Simulation summary

gas-phase dissociative ionization e⁻ + PhPO3H2 → Ph + PO(OH)2⁺ + 2 e⁻, parent molecule: phenylphosphonic acid
functional: PBE0-D3(BJ)//ωB97X-D3(BJ)
remark: not checked against measurements
0 K thermochemical limit for the reaction: 12.38 eV

gas-phase dissociative ionization e⁻ + Ga(C5Me5)Me2 → GaMe2 + C5Me5⁺ + 2 e⁻
functional: ωB97M-V//ωB97X-D3(BJ)
remark: not checked against measurements
0 K thermochemical limit for the reaction: 9.52 eV

the gas-phase dissociative electron attachment e⁻ + VOF → VF⁻ + O
functional: PBE0-D3(BJ)//ωB97X-D3(BJ)
remark: not checked against measurements
0 K thermochemical limit for the reaction: 5.39 eV

gas-phase dissociative ionization e⁻ + ZnCl(OMe) → Zn(OMe)⁺ + Cl + 2 e⁻
functional: r2SCAN-D4//ωB97X-D3(BJ)
remark: not checked against measurements
0 K thermochemical limit for the reaction: 12.91 eV

the gas-phase dissociative ionization e⁻ + In(MeCp) → In + MeCp⁺ + 2 e⁻
functional: CCSD(T)//ωB97X-D3(BJ)
remark: not checked against measurements; a ground state's spin is unsure
0 K thermochemical limit for the reaction: 11.23 eV

gas-phase electron-impact dissociative ionization TiCl4 + e⁻ → Cl⁺ + TiCl3 + 2e⁻
functional: ωB97M-V//ωB97X-D3(BJ)
remark: not checked against measurements
0 K thermochemical limit for the reaction: 16.60 eV

gas-phase ion-pair formation e⁻ + BeMe → Be⁺ + CH3⁻ + e⁻
functional: r2SCAN-D4//ωB97X-D3(BJ)
remark: not checked against measurements
0 K thermochemical limit for the reaction: 11.30 eV

gas-phase ion-pair formation e⁻ + AlEt2Cl → AlEt2⁺ + Cl⁻ + e⁻
functional: B2GP-PLYP-D3(BJ)//ωB97X-D3(BJ)
remark: not checked against measurements
0 K thermochemical limit for the reaction: 7.70 eV